## Mg₂TiSiO₆ (space group #146)
SevenNet-l3i5+D3(BJ) (machine-learned potential) results
elastic stiffness constant C44: 81.64 GPa
Hill-averaged Poisson ratio: 0.287
longitudinal sound velocity vl (polycrystalline): 9.023 km s⁻¹
S-wave velocity of the polycrystalline material: 4.929 km s⁻¹
Debye characteristic temperature from elastic data: 770.8 K

## titanium mononitride, using the GaN cell parameters
WC results
elastic stiffness constant C44: 165.9 GPa
Hill-averaged Poisson ratio: 0.217
longitudinal sound velocity vl (polycrystalline): 9.832 km s⁻¹
S-wave velocity of the polycrystalline material: 5.912 km s⁻¹
Debye characteristic temperature from elastic data: 915.0 K
lab value: unstrained TiN (Fm-3m): longitudinal speed of sound = 9.4 km/s (Brillouin scattering), transverse speed of sound = 5.72 km/s (Brillouin scattering); unstrained TiN (cubic, Fm-3m): C44 = 163 GPa, Poisson's ratio = 0.19; unstrained TiN (rock-salt (B1), Fm-3m): Debye temperature = 636 K

## CdTiBi₂ (space group #160)
PET-OMAD-S (machine-learned potential) results
elastic stiffness constant C44: 13.41 GPa
Hill-averaged Poisson ratio: 0.423
longitudinal sound velocity vl (polycrystalline): 2.491 km s⁻¹
S-wave velocity of the polycrystalline material: 0.908 km s⁻¹
Debye characteristic temperature from elastic data: 101.4 K

## CdHgSTe (space group R3m)
Stillinger-Weber (force field) results
elastic stiffness constant C44: 19.69 GPa
Hill-averaged Poisson ratio: 0.322
longitudinal sound velocity vl (polycrystalline): 3.417 km s⁻¹
S-wave velocity of the polycrystalline material: 1.753 km s⁻¹
Debye characteristic temperature from elastic data: 190.0 K

## TiNbMo₂ (space group #225)
DFT-PBEsol results
elastic stiffness constant C44: 33.97 GPa
Hill-averaged Poisson ratio: 0.394
longitudinal sound velocity vl (polycrystalline): 5.558 km s⁻¹
S-wave velocity of the polycrystalline material: 2.328 km s⁻¹
Debye characteristic temperature from elastic data: 312.6 K

## Co₂RuNi (space group #187)
MACE-MPA-0 (machine-learned potential) results
remark: not the ground state
elastic stiffness constant C44: 95.43 GPa
Hill-averaged Poisson ratio: 0.283
longitudinal sound velocity vl (polycrystalline): 6.071 km s⁻¹
S-wave velocity of the polycrystalline material: 3.341 km s⁻¹
Debye characteristic temperature from elastic data: 486.6 K

## diiridium phosphide (space group #225)
DFT (r2SCAN) results
elastic stiffness constant C44: 52.10 GPa
Hill-averaged Poisson ratio: 0.346
longitudinal sound velocity vl (polycrystalline): 5.242 km s⁻¹
S-wave velocity of the polycrystalline material: 2.542 km s⁻¹
Debye characteristic temperature from elastic data: 350.4 K

## CuZnO₂ (space group #156)
SevenNet-0 (machine-learned potential) results
elastic stiffness constant C44: 21.86 GPa
Hill-averaged Poisson ratio: 0.413
longitudinal sound velocity vl (polycrystalline): 5.264 km s⁻¹
S-wave velocity of the polycrystalline material: 2.024 km s⁻¹
Debye characteristic temperature from elastic data: 297.9 K